Computed values

WC gives Br₃CsIRb₃ in Amm2 (remark: doubtful: it includes the strain energy of another functional's geometry) an energy of mixing from Rb4Br3I and Cs4Br3I in the Cmmm structure of 4.846 meV/atom.